Calculated properties

We ran r²SCAN on the (110) face of NaTlBaO$_3$ (space group C2/c) and found that its surface energy per unit area is 0.6 J/m2.

When the (210) face of ordered Sc$_{0.5}$Ga$_{0.5}$N (space group Pna2$_1$) is calculated with r²SCAN, the surface energy per unit area is 1.6 J/m2.

When the (11-20) face of C40 NbGe$_2$ is calculated with r²SCAN, the surface energy per unit area is 1.6 J/m2.

When the (110) face of Ag$_{16}$ScGa$_{15}$Se$_{24}$S$_8$ (space group P1) is calculated with r²SCAN, the surface energy per unit area is 0.4 J/m2.

We ran r²SCAN on the (2-1-13) face of Fe$_8$Al (space group R-3) and found that its surface energy per unit area is 2.4 J/m2.

When the (103) face of BeCdSi$_2$As$_4$ (space group I-4) is calculated with r²SCAN (remark: may be polar), the surface energy per unit area is 0.8 J/m2.

We ran r²SCAN+rVV10 on the (0001) face of In$_2$BiTe (space group P-3m1) and found that its surface energy per unit area is 0.1 J/m2.

We ran r²SCAN on the (001) face of La$_2$TlIn (space group P4/mmm) and found that its surface energy per unit area is 1.0 J/m2.